1. ZrSi2 (Cmcm), free-standing 0.42 nm diameter [001] nanowire, 3 atoms per repeat, as ZrSi2: r2SCAN (remark: not checked against measurements; magnetic here, unlike the bulk, perhaps spuriously) E − E_bulk per atom at 0 K 2.190 eV atom⁻¹, excess energy per unit nominal surface area at 0 K 2.19 J/m^2
2. purple plague (AuAl2) (Fm-3m), self-supporting film (orientation (110), thickness 1.7 nm), 8 atomic layers: PBEsol on rescaled r²SCAN geometries (remark: not checked against measurements) E − E_bulk per atom at 0 K 0.177 eV atom⁻¹, excess energy per unit nominal surface area at 0 K 1.34 J/m^2
3. IrAl3 (P6_3/mmc), self-supporting film (orientation (11-20), thickness 0.85 nm), 4 atomic layers: PBEsol on rescaled r²SCAN geometries (remark: not checked against measurements) E − E_bulk per atom at 0 K 0.322 eV atom⁻¹, excess energy per unit nominal surface area at 0 K 1.44 J/m^2
4. Al3Ru2 (I4/mmm), self-supporting film (orientation (110), thickness 1.09 nm), 5 atomic layers: RPBE on rescaled r²SCAN geometries (remark: not checked against measurements) E − E_bulk per atom at 0 K 0.295 eV atom⁻¹, excess energy per unit nominal surface area at 0 K 1.86 J/m^2
5. rhodium silicide (RhSi) (Pnma), freestanding [100]-oriented nanowire, 0.94 nm in diameter,, 28 atoms per repeat, as Rh14Si14: RPBE on rescaled r²SCAN geometries (remark: not checked against measurements; partly reconstructed from the ideal cut) E − E_bulk per atom at 0 K 0.573 eV atom⁻¹, excess energy per unit nominal surface area at 0 K 1.54 J/m^2
6. Al3Hf (I4/mmm), free-standing 0.63 nm diameter [001] nanowire, D022 structure, 16 atoms per repeat, as Al12Hf4: r2SCAN (remark: not checked against measurements; partly reconstructed from the ideal cut; magnetic here, unlike the bulk, perhaps spuriously) E − E_bulk per atom at 0 K 1.277 eV atom⁻¹, excess energy per unit nominal surface area at 0 K 1.88 J/m^2
7. AlOs (Pm-3m), freestanding [111]-oriented nanowire, 0.57 nm in diameter,, 10 atoms per repeat, as Al5Os5: PBEsol on rescaled r²SCAN geometries (remark: not checked against measurements; partly reconstructed from the ideal cut) E − E_bulk per atom at 0 K 1.671 eV atom⁻¹, excess energy per unit nominal surface area at 0 K 2.86 J/m^2